Relaxed structures from a DFT study of W substituting for Ni at the coincidence interface of NiAl(110) with two sheets of graphene

They can include metastable forms and reference structures, such as a clean host or a free molecule. Learned potentials proposed many of the starting structures, and made any amorphous part.

A periodic cell (Al54C80Ni53W), relaxed in r2SCAN+rVV10 with the first 58 atoms held:
188
Lattice="8.5725 0 0 0 12.1234 0 -4.1205 0 20.717" pbc="T T T"
C -2.242 1.199 15.523
C -0.816 1.199 15.523
C 2.044 1.199 15.521
C 3.47 1.199 15.521
C -2.959 2.412 15.52
C -0.099 2.412 15.523
C 1.327 2.412 15.523
C 4.187 2.412 15.52
C -2.242 3.624 15.518
C -0.817 3.624 15.521
C 2.045 3.624 15.52
C 3.47 3.624 15.517
C -2.959 4.836 15.518
C -0.098 4.836 15.52
C 1.327 4.836 15.518
C 4.188 4.836 15.517
C -2.242 6.049 15.521
C -0.816 6.049 15.519
C 2.044 6.049 15.517
C 3.47 6.049 15.518
C -2.959 7.262 15.518
C -0.098 7.261 15.52
C 1.327 7.261 15.518
C 4.188 7.262 15.517
C -2.242 8.473 15.518
C -0.817 8.473 15.521
C 2.045 8.473 15.52
C 3.47 8.473 15.517
C -2.959 9.685 15.52
C -0.099 9.686 15.523
C 1.327 9.686 15.523
C 4.187 9.686 15.52
C -2.242 10.898 15.523
C -0.816 10.898 15.523
C 2.044 10.899 15.521
C 3.47 10.899 15.521
C -2.96 12.11 15.522
C -0.098 12.11 15.523
C 1.327 12.11 15.521
C 4.188 12.11 15.52
Al -2.02 2.006 19.077
Al 0.838 2.009 19.075
Al 3.696 2.007 19.075
Al -2.019 6.049 19.073
Al 0.839 6.049 19.079
Al 3.695 6.049 19.073
Al -2.02 10.091 19.077
Al 0.838 10.088 19.075
Al 3.696 10.09 19.075
Ni -3.449 4.03 19.255
Ni -0.593 4.028 19.253
Ni 2.267 4.027 19.254
Ni -3.449 8.068 19.255
Ni -0.593 8.07 19.253
Ni 2.267 8.07 19.254
Ni -3.45 12.11 19.255
Ni -0.588 12.11 19.254
Ni 2.263 12.11 19.255
Al 2.098 4.027 0.45
Al 4.957 4.028 0.448
Al 7.818 4.027 0.45
Ni 0.671 2.003 0.471
Ni 3.527 2.007 0.473
Ni 6.388 2.007 0.473
Ni 3.527 6.048 0.473
Ni 6.389 6.048 0.473
Ni 0.672 6.052 0.47
Al 2.101 8.07 0.451
Al 4.957 8.068 0.453
Al 7.815 8.07 0.451
Ni 0.671 10.089 0.48
Ni 3.533 10.089 0.474
Ni 6.383 10.089 0.474
Al 2.101 12.108 0.45
Al 4.957 12.11 0.456
Al 7.814 12.108 0.451
Al 2.095 2.004 2.483
Al 4.957 2.006 2.48
Al 7.819 2.004 2.483
Ni 0.671 4.027 2.464
Ni 3.523 4.027 2.46
Ni 6.392 4.027 2.46
Al 2.095 6.049 2.483
Al 4.957 6.047 2.479
Al 7.82 6.049 2.483
Ni 0.671 8.072 2.466
Ni 3.526 8.067 2.47
Ni 6.389 8.067 2.47
Al 2.107 10.088 2.487
Al 4.957 10.088 2.495
Al 7.807 10.089 2.487
Ni 0.671 12.105 2.466
Ni 3.526 12.11 2.471
Ni 6.389 12.11 2.471
Ni 0.671 1.99 4.524
Ni 3.524 2.009 4.501
Ni 6.39 2.009 4.501
Al -0.753 4.026 4.491
Al 2.095 4.026 4.491
Al 4.957 4.026 4.479
Ni 3.524 6.043 4.501
Ni 6.39 6.042 4.501
Ni 0.671 6.061 4.524
Al -0.755 8.069 4.508
Al 2.096 8.07 4.508
Al 4.957 8.067 4.496
Ni 0.67 10.087 4.49
Ni 3.527 10.087 4.539
Ni 6.387 10.088 4.539
Al -0.755 12.105 4.508
Al 2.096 12.105 4.508
Al 4.957 12.107 4.496
Al -0.76 2.007 6.526
Al 2.1 2.006 6.526
Al 4.957 2.011 6.497
Ni 0.671 4.025 6.496
Ni 3.531 4.024 6.491
Ni 6.382 4.025 6.491
Al -0.76 6.043 6.527
Al 2.101 6.043 6.526
Al 4.957 6.038 6.496
Ni 0.671 8.066 6.55
Ni 3.539 8.057 6.509
Ni 6.374 8.057 6.51
Al -0.76 10.086 6.533
Al 2.101 10.087 6.533
Ni 0.669 12.107 6.55
Ni 3.539 12.117 6.51
Ni 6.375 12.116 6.509
Al 4.957 10.087 6.561
Ni 0.669 2.04 8.441
Ni 3.561 2.029 8.421
Ni 6.353 2.026 8.421
Ni 0.672 6.009 8.442
Ni 3.562 6.021 8.419
Ni 6.348 6.021 8.422
Ni 3.525 10.085 8.488
Ni 6.388 10.087 8.489
Al -0.77 4.026 8.611
Al 2.11 4.024 8.615
Al 4.956 4.023 8.636
Al 4.956 8.064 8.624
Al 4.955 12.109 8.622
Al -0.82 0.073 8.676
Al 2.159 0.073 8.674
Al -0.82 7.973 8.673
Al 2.16 7.976 8.674
W 0.667 10.085 8.709
C -2.166 1.199 12.184
C 0.696 1.198 12.179
C 2.12 1.198 12.182
C 4.982 1.198 12.188
C -1.447 2.41 12.183
C -0.023 2.41 12.182
C 2.839 2.41 12.182
C 4.263 2.41 12.185
C -2.166 3.622 12.183
C 0.696 3.622 12.181
C 2.12 3.622 12.18
C 4.982 3.622 12.181
C -1.447 4.835 12.18
C -0.023 4.835 12.18
C 2.839 4.835 12.183
C 4.264 4.835 12.184
C -2.166 6.047 12.18
C 0.696 6.047 12.181
C 2.12 6.047 12.187
C 4.983 6.047 12.186
C -1.447 7.259 12.177
C -0.022 7.259 12.181
C 2.839 7.259 12.192
C 4.264 7.259 12.19
C -2.166 8.472 12.183
C 0.697 8.47 12.181
C 2.122 8.472 12.196
C 4.982 8.472 12.188
C -1.449 9.684 12.177
C -0.024 9.683 12.162
C 2.84 9.684 12.199
C 4.263 9.684 12.195
C -2.166 10.896 12.183
C 0.697 10.897 12.161
C 2.123 10.896 12.186
C 4.982 10.896 12.19
C -1.448 12.109 12.18
C -0.023 12.111 12.174
C 2.84 12.109 12.188
C 4.264 12.109 12.19

A periodic cell (Al54C80Ni53W), relaxed in r2SCAN+rVV10 with the first 58 atoms held:
188
Lattice="8.5725 0 0 0 12.1234 0 -4.1205 0 20.717" pbc="T T T"
C -2.242 1.199 15.523
C -0.816 1.199 15.523
C 2.044 1.199 15.521
C 3.47 1.199 15.521
C -2.959 2.412 15.52
C -0.099 2.412 15.523
C 1.327 2.412 15.523
C 4.187 2.412 15.52
C -2.242 3.624 15.518
C -0.817 3.624 15.521
C 2.045 3.624 15.52
C 3.47 3.624 15.517
C -2.959 4.836 15.518
C -0.098 4.836 15.52
C 1.327 4.836 15.518
C 4.188 4.836 15.517
C -2.242 6.049 15.521
C -0.816 6.049 15.519
C 2.044 6.049 15.517
C 3.47 6.049 15.518
C -2.959 7.262 15.518
C -0.098 7.261 15.52
C 1.327 7.261 15.518
C 4.188 7.262 15.517
C -2.242 8.473 15.518
C -0.817 8.473 15.521
C 2.045 8.473 15.52
C 3.47 8.473 15.517
C -2.959 9.685 15.52
C -0.099 9.686 15.523
C 1.327 9.686 15.523
C 4.187 9.686 15.52
C -2.242 10.898 15.523
C -0.816 10.898 15.523
C 2.044 10.899 15.521
C 3.47 10.899 15.521
C -2.96 12.11 15.522
C -0.098 12.11 15.523
C 1.327 12.11 15.521
C 4.188 12.11 15.52
Al -2.02 2.006 19.077
Al 0.838 2.009 19.075
Al 3.696 2.007 19.075
Al -2.019 6.049 19.073
Al 0.839 6.049 19.079
Al 3.695 6.049 19.073
Al -2.02 10.091 19.077
Al 0.838 10.088 19.075
Al 3.696 10.09 19.075
Ni -3.449 4.03 19.255
Ni -0.593 4.028 19.253
Ni 2.267 4.027 19.254
Ni -3.449 8.068 19.255
Ni -0.593 8.07 19.253
Ni 2.267 8.07 19.254
Ni -3.45 12.11 19.255
Ni -0.588 12.11 19.254
Ni 2.263 12.11 19.255
Al 4.958 4.03 0.45
Al 4.957 8.068 0.45
Al 2.103 12.11 0.449
Al 7.814 12.11 0.449
Ni 0.673 2.007 0.473
Ni 3.529 2.011 0.471
Ni 6.384 2.007 0.473
Al 2.099 4.029 0.451
Al 7.815 4.027 0.454
Ni 0.668 6.049 0.474
Ni 3.528 6.049 0.48
Ni 6.39 6.048 0.474
Al 2.099 8.068 0.451
Al 7.815 8.07 0.454
Ni 0.672 10.09 0.473
Ni 3.529 10.086 0.471
Ni 6.384 10.09 0.473
Al 4.955 12.11 0.451
Al 2.104 2.01 2.483
Al 4.952 2.01 2.483
Al 7.814 2.007 2.48
Ni 0.673 4.027 2.47
Ni 3.528 4.032 2.466
Ni 6.382 4.028 2.47
Al 2.092 6.049 2.487
Al 4.964 6.048 2.487
Al 7.814 6.049 2.495
Ni 0.673 8.07 2.47
Ni 3.528 8.065 2.466
Ni 6.382 8.07 2.47
Al 2.103 10.088 2.483
Al 4.952 10.088 2.483
Al 7.814 10.09 2.48
Ni 0.676 12.11 2.46
Ni 3.528 12.11 2.465
Ni 6.379 12.11 2.46
Ni 0.673 2.004 4.501
Ni 3.527 2.023 4.524
Ni 6.38 2.004 4.501
Al -0.76 4.029 4.495
Al 2.102 4.031 4.508
Al 4.953 4.031 4.508
Ni 0.671 6.049 4.538
Ni 3.527 6.049 4.492
Ni 6.383 6.049 4.539
Al -0.76 8.069 4.495
Al 2.102 8.066 4.508
Al 4.953 8.067 4.508
Ni 0.673 10.094 4.501
Ni 3.527 10.075 4.524
Ni 6.381 10.094 4.501
Al -0.759 12.111 4.479
Al 2.103 12.111 4.491
Al 4.951 12.11 4.492
Al -0.76 2.001 6.497
Al 2.096 2.006 6.525
Al 4.956 2.006 6.527
Ni 0.657 4.019 6.508
Ni 3.528 4.029 6.549
Ni 6.395 4.019 6.509
Al 2.095 6.049 6.534
Al 4.957 6.049 6.535
Ni 0.657 8.079 6.508
Ni 3.526 8.069 6.549
Ni 6.395 8.079 6.51
Al -0.76 10.098 6.497
Al 2.096 10.092 6.526
Al 4.956 10.092 6.526
Ni 0.667 12.111 6.491
Ni 3.526 12.111 6.497
Ni 6.386 12.111 6.491
Al -0.759 6.049 6.559
Ni 0.636 1.982 8.421
Ni 3.523 1.971 8.441
Ni 6.417 1.987 8.42
Ni 0.635 10.115 8.42
Ni 3.527 10.127 8.441
Ni 6.416 10.112 8.421
Ni 0.668 6.049 8.489
Ni 6.386 6.049 8.486
Al -0.76 4.025 8.624
Al -0.76 8.073 8.624
Al -0.763 12.111 8.633
Al 2.086 12.11 8.617
Al 4.967 12.111 8.613
Al 2.035 3.939 8.668
Al 5.013 3.94 8.676
W 3.523 6.049 8.711
Al 2.035 8.16 8.667
Al 5.014 8.157 8.677
C 3.552 6.063 12.142
C -1.454 0.001 12.189
C 1.408 0.001 12.183
C 2.833 0.001 12.184
C 5.694 0.001 12.19
C -0.735 1.214 12.19
C 0.689 1.214 12.185
C 3.551 1.214 12.187
C 4.975 1.214 12.19
C -1.454 2.425 12.191
C 1.408 2.425 12.184
C 2.832 2.425 12.185
C 5.694 2.425 12.191
C -0.736 3.638 12.188
C 0.689 3.638 12.185
C 3.551 3.637 12.181
C 4.976 3.638 12.185
C 2.831 4.848 12.161
C -1.454 4.851 12.188
C 1.407 4.85 12.178
C 5.695 4.85 12.186
C -0.735 6.063 12.187
C 0.688 6.063 12.18
C 4.978 6.063 12.17
C -1.454 7.275 12.188
C 1.407 7.275 12.178
C 2.831 7.277 12.161
C 5.695 7.275 12.186
C -0.736 8.488 12.188
C 0.689 8.488 12.185
C 3.551 8.489 12.181
C 4.976 8.488 12.185
C -1.454 9.7 12.191
C 1.408 9.7 12.184
C 2.832 9.7 12.185
C 5.694 9.7 12.191
C -0.735 10.912 12.19
C 0.689 10.912 12.185
C 3.551 10.912 12.187
C 4.975 10.912 12.19

A periodic cell (Al54C80Ni53W), relaxed in r2SCAN+rVV10 with the first 58 atoms held:
188
Lattice="8.5725 0 0 0 12.1234 0 -4.1205 0 20.717" pbc="T T T"
C -2.242 1.199 15.523
C -0.816 1.199 15.523
C 2.044 1.199 15.521
C 3.47 1.199 15.521
C -2.959 2.412 15.52
C -0.099 2.412 15.523
C 1.327 2.412 15.523
C 4.187 2.412 15.52
C -2.242 3.624 15.518
C -0.817 3.624 15.521
C 2.045 3.624 15.52
C 3.47 3.624 15.517
C -2.959 4.836 15.518
C -0.098 4.836 15.52
C 1.327 4.836 15.518
C 4.188 4.836 15.517
C -2.242 6.049 15.521
C -0.816 6.049 15.519
C 2.044 6.049 15.517
C 3.47 6.049 15.518
C -2.959 7.262 15.518
C -0.098 7.261 15.52
C 1.327 7.261 15.518
C 4.188 7.262 15.517
C -2.242 8.473 15.518
C -0.817 8.473 15.521
C 2.045 8.473 15.52
C 3.47 8.473 15.517
C -2.959 9.685 15.52
C -0.099 9.686 15.523
C 1.327 9.686 15.523
C 4.187 9.686 15.52
C -2.242 10.898 15.523
C -0.816 10.898 15.523
C 2.044 10.899 15.521
C 3.47 10.899 15.521
C -2.96 12.11 15.522
C -0.098 12.11 15.523
C 1.327 12.11 15.521
C 4.188 12.11 15.52
Al -2.02 2.006 19.077
Al 0.838 2.009 19.075
Al 3.696 2.007 19.075
Al -2.019 6.049 19.073
Al 0.839 6.049 19.079
Al 3.695 6.049 19.073
Al -2.02 10.091 19.077
Al 0.838 10.088 19.075
Al 3.696 10.09 19.075
Ni -3.449 4.03 19.255
Ni -0.593 4.028 19.253
Ni 2.267 4.027 19.254
Ni -3.449 8.068 19.255
Ni -0.593 8.07 19.253
Ni 2.267 8.07 19.254
Ni -3.45 12.11 19.255
Ni -0.588 12.11 19.254
Ni 2.263 12.11 19.255
Al 2.099 12.11 0.449
Al 4.958 12.11 0.45
Al 7.818 12.11 0.449
Ni 0.672 2.011 0.47
Ni 3.529 2.007 0.473
Ni 6.389 2.007 0.472
Al 2.102 4.029 0.451
Al 4.958 4.028 0.453
Al 7.816 4.029 0.451
Ni 0.673 6.049 0.48
Ni 3.532 6.049 0.474
Ni 6.385 6.049 0.474
Al 2.102 8.068 0.451
Al 4.958 8.069 0.453
Al 7.816 8.068 0.451
Ni 0.672 10.087 0.47
Ni 3.529 10.09 0.473
Ni 6.389 10.09 0.473
Al 2.098 2.01 2.482
Al 4.959 2.007 2.479
Al 7.822 2.01 2.483
Ni 0.673 4.032 2.466
Ni 3.528 4.028 2.47
Ni 6.391 4.027 2.47
Al 2.109 6.048 2.487
Al 4.96 6.049 2.494
Al 7.81 6.049 2.487
Ni 0.673 8.065 2.466
Ni 3.528 8.07 2.47
Ni 6.391 8.069 2.47
Al 2.097 10.088 2.482
Al 4.96 10.09 2.479
Al 7.821 10.088 2.482
Ni 0.673 12.11 2.463
Ni 3.524 12.11 2.46
Ni 6.395 12.11 2.46
Ni 0.674 2.023 4.523
Ni 3.527 2.003 4.5
Ni 6.393 2.003 4.5
Al -0.752 4.031 4.508
Al 2.099 4.031 4.508
Al 4.961 4.028 4.495
Ni 0.673 6.048 4.493
Ni 3.53 6.048 4.538
Ni 6.391 6.049 4.539
Al -0.752 8.066 4.508
Al 2.099 8.066 4.508
Al 4.961 8.068 4.495
Ni 0.673 10.074 4.523
Ni 3.528 10.093 4.5
Ni 6.393 10.094 4.501
Al -0.75 12.11 4.49
Al 2.098 12.11 4.49
Al 4.96 12.11 4.478
Al -0.756 2.005 6.525
Al 2.104 2.005 6.525
Al 4.961 1.999 6.495
Ni 0.674 4.029 6.55
Ni 3.545 4.018 6.506
Ni 6.378 4.018 6.509
Al -0.756 6.048 6.537
Al 2.106 6.049 6.534
Ni 0.673 8.068 6.549
Ni 3.544 8.079 6.507
Ni 6.378 8.078 6.508
Al -0.755 10.091 6.526
Al 2.105 10.091 6.524
Al 4.96 10.097 6.496
Ni 0.674 12.11 6.495
Ni 3.534 12.11 6.49
Ni 6.387 12.11 6.49
Al 4.96 6.048 6.558
Ni 0.674 1.971 8.44
Ni 3.567 1.982 8.419
Ni 6.357 1.985 8.42
Ni 0.678 10.125 8.44
Ni 3.565 10.115 8.42
Ni 6.356 10.11 8.419
Ni 3.534 6.048 8.488
Ni 6.386 6.048 8.486
Al 4.961 4.023 8.623
Al 4.961 8.072 8.623
Al -0.766 12.109 8.611
Al 2.114 12.11 8.615
Al 4.964 12.11 8.632
Al -0.814 3.94 8.676
Al 2.166 3.938 8.665
W 0.678 6.047 8.713
Al -0.813 8.156 8.674
Al 2.166 8.157 8.666
C 0.554 6.062 12.139
C -1.588 0.001 12.19
C 1.273 0.001 12.185
C 2.698 0.001 12.183
C 5.559 0.001 12.189
C -0.87 1.213 12.191
C 0.554 1.213 12.187
C 3.417 1.213 12.185
C 4.841 1.213 12.19
C -1.589 2.425 12.19
C 1.273 2.425 12.185
C 2.698 2.425 12.184
C 5.56 2.425 12.192
C -0.87 3.637 12.185
C 0.555 3.636 12.18
C 3.417 3.637 12.186
C 4.841 3.637 12.189
C 1.275 4.848 12.16
C 2.699 4.85 12.179
C -1.589 4.85 12.185
C 5.559 4.85 12.189
C -0.872 6.062 12.169
C 3.417 6.062 12.183
C 4.84 6.062 12.188
C -1.589 7.274 12.185
C 1.275 7.277 12.16
C 2.699 7.275 12.179
C 5.559 7.274 12.189
C -0.87 8.487 12.184
C 0.555 8.488 12.18
C 3.417 8.487 12.186
C 4.841 8.487 12.189
C -1.589 9.7 12.19
C 1.273 9.7 12.185
C 2.698 9.7 12.184
C 5.56 9.7 12.192
C -0.87 10.912 12.191
C 0.554 10.912 12.187
C 3.417 10.911 12.185
C 4.841 10.911 12.189

A periodic cell (Al54C80Ni53W), relaxed in r2SCAN+rVV10 with the first 58 atoms held:
188
Lattice="8.5725 0 0 0 12.1234 0 -4.1205 0 20.717" pbc="T T T"
C -2.242 1.199 15.523
C -0.816 1.199 15.523
C 2.044 1.199 15.521
C 3.47 1.199 15.521
C -2.959 2.412 15.52
C -0.099 2.412 15.523
C 1.327 2.412 15.523
C 4.187 2.412 15.52
C -2.242 3.624 15.518
C -0.817 3.624 15.521
C 2.045 3.624 15.52
C 3.47 3.624 15.517
C -2.959 4.836 15.518
C -0.098 4.836 15.52
C 1.327 4.836 15.518
C 4.188 4.836 15.517
C -2.242 6.049 15.521
C -0.816 6.049 15.519
C 2.044 6.049 15.517
C 3.47 6.049 15.518
C -2.959 7.262 15.518
C -0.098 7.261 15.52
C 1.327 7.261 15.518
C 4.188 7.262 15.517
C -2.242 8.473 15.518
C -0.817 8.473 15.521
C 2.045 8.473 15.52
C 3.47 8.473 15.517
C -2.959 9.685 15.52
C -0.099 9.686 15.523
C 1.327 9.686 15.523
C 4.187 9.686 15.52
C -2.242 10.898 15.523
C -0.816 10.898 15.523
C 2.044 10.899 15.521
C 3.47 10.899 15.521
C -2.96 12.11 15.522
C -0.098 12.11 15.523
C 1.327 12.11 15.521
C 4.188 12.11 15.52
Al -2.02 2.006 19.077
Al 0.838 2.009 19.075
Al 3.696 2.007 19.075
Al -2.019 6.049 19.073
Al 0.839 6.049 19.079
Al 3.695 6.049 19.073
Al -2.02 10.091 19.077
Al 0.838 10.088 19.075
Al 3.696 10.09 19.075
Ni -3.449 4.03 19.255
Ni -0.593 4.028 19.253
Ni 2.267 4.027 19.254
Ni -3.449 8.068 19.255
Ni -0.593 8.07 19.253
Ni 2.267 8.07 19.254
Ni -3.45 12.11 19.255
Ni -0.588 12.11 19.254
Ni 2.263 12.11 19.255
Al 2.098 4.027 0.45
Al 4.958 4.028 0.448
Al 7.818 4.028 0.45
Ni 0.672 2.003 0.471
Ni 3.528 2.007 0.473
Ni 6.388 2.007 0.473
Ni 3.527 6.048 0.473
Ni 6.39 6.048 0.472
Ni 0.672 6.052 0.47
Al 2.102 8.07 0.451
Al 4.958 8.068 0.453
Al 7.815 8.07 0.451
Ni 0.672 10.089 0.48
Ni 3.533 10.089 0.475
Ni 6.384 10.089 0.474
Al 2.102 12.108 0.45
Al 4.958 12.11 0.455
Al 7.814 12.108 0.451
Al 2.096 2.004 2.483
Al 4.959 2.006 2.48
Al 7.82 2.004 2.483
Ni 0.672 4.027 2.464
Ni 3.524 4.027 2.459
Ni 6.393 4.027 2.459
Al 2.097 6.05 2.483
Al 4.958 6.048 2.479
Al 7.821 6.05 2.483
Ni 0.673 8.073 2.466
Ni 3.527 8.068 2.47
Ni 6.39 8.067 2.47
Al 2.109 10.088 2.487
Al 4.959 10.089 2.495
Al 7.809 10.089 2.487
Ni 0.672 12.105 2.466
Ni 3.527 12.11 2.471
Ni 6.39 12.11 2.471
Ni 0.672 1.991 4.523
Ni 3.526 2.009 4.5
Ni 6.392 2.009 4.501
Al -0.752 4.027 4.491
Al 2.097 4.026 4.491
Al 4.959 4.026 4.478
Ni 3.526 6.043 4.501
Ni 6.391 6.043 4.5
Ni 0.673 6.062 4.524
Al -0.753 8.07 4.508
Al 2.098 8.07 4.508
Al 4.959 8.068 4.495
Ni 0.673 10.088 4.492
Ni 3.528 10.087 4.539
Ni 6.389 10.088 4.539
Al -0.753 12.105 4.508
Al 2.098 12.106 4.508
Al 4.959 12.108 4.496
Al -0.757 2.007 6.527
Al 2.103 2.007 6.525
Al 4.958 2.012 6.497
Ni 0.672 4.026 6.496
Ni 3.534 4.026 6.49
Ni 6.385 4.025 6.49
Al -0.758 6.044 6.524
Al 2.103 6.044 6.527
Al 4.96 6.039 6.495
Ni 0.673 8.067 6.55
Ni 3.542 8.057 6.509
Ni 6.377 8.058 6.509
Al -0.757 10.087 6.534
Al 2.103 10.087 6.535
Ni 0.673 12.107 6.55
Ni 3.541 12.117 6.509
Ni 6.376 12.117 6.509
Al 4.959 10.087 6.561
Ni 0.677 2.04 8.441
Ni 3.562 2.027 8.421
Ni 6.354 2.029 8.42
Ni 0.668 6.01 8.441
Ni 3.569 6.022 8.421
Ni 6.355 6.021 8.419
Ni 3.529 10.087 8.489
Ni 6.389 10.086 8.488
Al -0.767 4.024 8.614
Al 2.113 4.027 8.61
Al 4.959 4.024 8.635
Al 4.96 8.064 8.624
Al 4.96 12.11 8.622
Al -0.816 0.074 8.671
Al 2.163 0.073 8.676
Al -0.817 7.978 8.674
Al 2.163 7.973 8.671
W 0.676 10.086 8.711
C -1.53 0 12.184
C 1.333 0.002 12.169
C 2.757 0.001 12.175
C 5.618 0.001 12.186
C -0.811 1.213 12.178
C 0.614 1.213 12.175
C 3.475 1.213 12.181
C 4.9 1.213 12.185
C -1.53 2.424 12.179
C 1.333 2.425 12.179
C 2.756 2.425 12.181
C 5.619 2.424 12.183
C -0.811 3.637 12.177
C 0.614 3.637 12.178
C 3.475 3.637 12.181
C 4.9 3.637 12.179
C -1.53 4.85 12.18
C 1.332 4.849 12.177
C 2.757 4.85 12.177
C 5.618 4.85 12.181
C -0.811 6.062 12.184
C 0.613 6.062 12.178
C 3.476 6.062 12.177
C 4.899 6.062 12.183
C -1.53 7.274 12.189
C 1.332 7.274 12.177
C 2.756 7.274 12.173
C 5.618 7.274 12.187
C -0.812 8.486 12.19
C 0.612 8.485 12.175
C 3.475 8.487 12.178
C 4.9 8.486 12.184
C -1.531 9.699 12.194
C 1.333 9.698 12.154
C 2.758 9.699 12.171
C 5.619 9.699 12.191
C -0.813 10.911 12.181
C 0.612 10.912 12.155
C 3.476 10.911 12.178
C 4.899 10.911 12.185

A slab (Al54C80Ni53W), relaxed in r2SCAN+rVV10 with the first 58 atoms held:
188
Lattice="8.5725 0 0 0 12.1234 0 0 0 30.2" pbc="T T F"
C 2.044 1.199 9.864
C 3.47 1.199 9.864
C 6.331 1.199 9.865
C 7.757 1.199 9.866
C 1.327 2.412 9.865
C 4.187 2.412 9.863
C 5.614 2.412 9.862
C 8.474 2.412 9.865
C 2.045 3.624 9.863
C 3.47 3.624 9.86
C 6.331 3.624 9.861
C 7.756 3.624 9.864
C 1.327 4.836 9.861
C 4.188 4.836 9.86
C 5.614 4.836 9.861
C 8.475 4.836 9.862
C 2.044 6.049 9.86
C 3.47 6.049 9.861
C 6.331 6.049 9.863
C 7.757 6.049 9.862
C 1.327 7.261 9.861
C 4.188 7.262 9.86
C 5.614 7.262 9.861
C 8.475 7.261 9.862
C 2.045 8.473 9.863
C 3.47 8.473 9.86
C 6.331 8.473 9.861
C 7.756 8.473 9.864
C 1.327 9.686 9.865
C 4.187 9.686 9.863
C 5.614 9.685 9.862
C 8.474 9.686 9.865
C 2.044 10.899 9.864
C 3.47 10.899 9.864
C 6.331 10.898 9.865
C 7.757 10.898 9.866
C 1.327 12.11 9.864
C 4.188 12.11 9.863
C 5.613 12.11 9.865
C 8.475 12.11 9.866
Al 0.838 2.009 13.417
Al 3.696 2.007 13.418
Al 6.553 2.006 13.42
Al 0.839 6.049 13.422
Al 3.695 6.049 13.416
Al 6.554 6.049 13.416
Al 0.838 10.088 13.417
Al 3.696 10.09 13.418
Al 6.553 10.091 13.42
Ni 2.267 4.027 13.597
Ni 5.124 4.03 13.598
Ni 7.98 4.028 13.596
Ni 2.267 8.07 13.597
Ni 5.124 8.068 13.598
Ni 7.98 8.07 13.596
Ni 2.263 12.11 13.598
Ni 5.123 12.11 13.597
Ni 7.985 12.11 13.596
C 0.656 1.114 6.493
C 3.518 1.114 6.493
C 4.943 1.114 6.493
C 7.804 1.114 6.494
C 1.375 2.326 6.493
C 2.8 2.326 6.492
C 5.661 2.326 6.493
C 7.086 2.326 6.493
C 0.656 3.538 6.492
C 3.518 3.538 6.492
C 4.943 3.538 6.492
C 7.804 3.539 6.492
C 1.375 4.751 6.491
C 2.8 4.751 6.491
C 5.661 4.751 6.491
C 7.086 4.751 6.491
C 0.656 5.963 6.491
C 3.518 5.963 6.491
C 4.943 5.963 6.491
C 7.804 5.963 6.491
C 1.375 7.176 6.491
C 2.8 7.175 6.491
C 5.661 7.176 6.491
C 7.086 7.175 6.491
C 0.656 8.388 6.492
C 3.518 8.388 6.492
C 4.943 8.388 6.492
C 7.804 8.388 6.492
C 1.375 9.6 6.493
C 2.8 9.6 6.492
C 5.661 9.6 6.493
C 7.086 9.6 6.493
C 0.656 10.812 6.493
C 3.518 10.813 6.493
C 4.943 10.812 6.493
C 7.804 10.813 6.494
C 1.375 12.025 6.494
C 2.8 12.025 6.493
C 5.661 12.025 6.494
C 7.086 12.025 6.494
Ni 2.268 2.008 15.533
Ni 5.124 2.003 15.531
Ni 7.98 2.008 15.533
Al 0.837 4.028 15.508
Al 3.698 4.028 15.511
Al 6.55 4.028 15.511
Ni 2.268 6.048 15.533
Ni 7.978 6.048 15.533
Ni 5.124 6.053 15.53
Al 0.837 8.068 15.514
Al 3.694 8.071 15.512
Al 6.553 8.071 15.512
Ni 2.262 10.089 15.532
Ni 5.124 10.09 15.54
Ni 7.985 10.09 15.532
Al 0.837 12.111 15.516
Al 3.694 12.109 15.511
Al 6.554 12.109 15.511
Al 0.837 2.008 17.541
Al 3.7 2.005 17.543
Al 6.548 2.005 17.543
Ni 2.272 4.028 17.518
Ni 5.124 4.028 17.526
Ni 7.975 4.028 17.518
Al 0.838 6.048 17.54
Al 3.699 6.051 17.543
Al 6.548 6.051 17.543
Ni 2.268 8.067 17.53
Ni 5.123 8.073 17.524
Ni 7.98 8.067 17.529
Al 3.685 10.089 17.545
Al 6.562 10.09 17.544
Ni 2.268 12.112 17.53
Ni 5.124 12.106 17.524
Ni 7.979 12.112 17.53
Al 0.837 10.09 17.553
Al 0.837 4.028 19.537
Ni 5.124 10.089 19.539
Ni 2.27 2.011 19.56
Ni 5.124 1.992 19.584
Ni 7.977 2.011 19.561
Al 3.699 4.028 19.551
Al 6.549 4.028 19.551
Ni 2.27 6.044 19.561
Ni 7.978 6.045 19.56
Ni 5.123 6.064 19.584
Al 0.837 8.069 19.558
Al 3.697 8.072 19.566
Al 6.55 8.071 19.566
Ni 2.264 10.089 19.595
Ni 7.984 10.09 19.595
Al 0.838 12.11 19.558
Al 3.698 12.108 19.566
Al 6.55 12.108 19.566
Al 0.838 2.013 21.554
Al 3.693 2.01 21.583
Al 6.554 2.01 21.585
Ni 2.261 4.028 21.552
Ni 5.124 4.028 21.556
Ni 7.986 4.028 21.552
Al 0.837 6.043 21.554
Al 3.693 6.046 21.585
Al 6.555 6.046 21.583
Ni 2.258 8.061 21.575
Ni 5.123 8.065 21.609
Ni 7.989 8.061 21.575
Al 0.837 10.09 21.625
Al 3.692 10.09 21.575
Al 6.556 10.089 21.576
Ni 2.258 12.118 21.575
Ni 5.125 12.114 21.609
Ni 7.989 12.118 21.575
Ni 2.233 2.03 23.477
Ni 5.121 2.047 23.496
Ni 8.017 2.029 23.475
Ni 2.231 6.027 23.475
Ni 5.127 6.009 23.496
Ni 8.014 6.026 23.477
Ni 2.285 10.089 23.546
Ni 7.963 10.09 23.545
Al 0.837 4.028 23.703
Al 3.681 4.029 23.677
Al 6.566 4.027 23.677
Al 0.837 8.072 23.688
W 5.124 10.09 23.736
Al 0.838 12.108 23.688
Al 3.639 0.082 23.759
Al 6.609 0.083 23.757
Al 3.639 7.974 23.756
Al 6.609 7.975 23.759
